Simulation summary

We ran DFT (LDA) on InGaN2 [P3m1] and found that its energy of formation is -0.39 eV per atom. When ordered HfSe$_{0.5}$Te$_{1.5}$ [Pm, no. 6] is calculated with RPBE (remark: doubtful: it includes the strain energy of another functional's geometry), the energy of formation is -0.95 eV per atom.